Simulation summary

According to HSE06, KLiZnS₂ (potassium lithium zinc sulfide) in I-4m2 has a calculated minimum vertical gap between the valence and conduction bands of 3.72 eV.

At the r2SCAN+U level, MoSi2O6 in C2/c shows a calculated minimum vertical gap between the valence and conduction bands of 1.47 eV and a calculated fundamental gap including spin–orbit effects of 1.45 eV.

At the HSE06 level, BaTi4(PO4)6 in R-3 shows a calculated minimum vertical gap between the valence and conduction bands of 4.67 eV, a theoretical density of 3.21 g/cm3 and an energy relative to competing phases of -12 meV per atom.

According to HSE06, LiMgBN₂ in I-4m2 has a calculated minimum vertical gap between the valence and conduction bands of 4.69 eV.

At the HSE06+D3 level, Ag₂CdSiTe₄ in I-42m shows a calculated minimum vertical gap between the valence and conduction bands of 1.24 eV, a calculated fundamental gap including spin–orbit effects of 1.01 eV, a theoretical density of 6.01 g/cm3 and an energy relative to competing phases of 18 meV per atom.

According to HSE06, TlNdSe₂ (thallium neodymium selenide) in R-3m (remark: 4f levels left out) has a calculated minimum vertical gap between the valence and conduction bands of 2.51 eV and a calculated fundamental gap including spin–orbit effects of 1.76 eV.

At the HSE06 level, RbTaB₂O₆ in Pmn2₁ shows a calculated minimum vertical gap between the valence and conduction bands of 5.46 eV and a calculated fundamental gap including spin–orbit effects of 5.12 eV.

At the HSE06 level, In₄SnSe₈ (indium tin selenide) in R3m shows a calculated minimum vertical gap between the valence and conduction bands of 0.57 eV.

According to HSE06, CrPSe3 in C2/m has a calculated minimum vertical gap between the valence and conduction bands of 0.51 eV.

According to HSE06, Ca₂HfO₄ (calcium hafnium oxide) in Pbam has a calculated minimum vertical gap between the valence and conduction bands of 5.47 eV.

At the r²SCAN level, Na2CuTaSe4 in P-42m shows a calculated minimum vertical gap between the valence and conduction bands of 2.31 eV.

According to r2SCANh, orthorhombic zinc tin nitride in Pna2₁ has a calculated minimum vertical gap between the valence and conduction bands of 1.23 eV, a calculated fundamental gap including spin–orbit effects of 1.23 eV, a theoretical density of 6.59 g/cm3 and an energy relative to competing phases of -65 meV per atom.

According to HSE06, Na₂AgP (sodium silver phosphide) in P6₃/mmc has a calculated minimum vertical gap between the valence and conduction bands of 0.25 eV.

According to HSE06, La₅V₃O₇S₆ in Pmmn has a calculated minimum vertical gap between the valence and conduction bands of 0.38 eV.

At the HSE06 level, Sr3Ga3SbSi2O14 in P321 shows a calculated minimum vertical gap between the valence and conduction bands of 5.62 eV and a calculated fundamental gap including spin–orbit effects of 5.51 eV.

At the HSE06 level, ZrNF in P21/c shows a calculated minimum vertical gap between the valence and conduction bands of 3.75 eV and a calculated fundamental gap including spin–orbit effects of 3.29 eV.